Within r²SCAN, phosphorus trapped by the carbon vacancy in tungsten carbide (WC) (space group No. 187) (P coordinated by 6 W and 8 C) is found to have a Bader charge of P of -0.86 e and a Bader volume of P of 12.2 Å³. A Si monovacancy neighboring a P-on-C substitution in 4H-SiC (space group No. 186) (4H polytype, charge -3, on the Si site with 4 C at 1.88 to 1.89 Å and the C site with 4 Si at 1.89 Å, atom: P with 3 Si at 2.18 Å, part of the defect) was studied in r²SCAN, where its Bader charge of P (ground state) equals -1.59 e.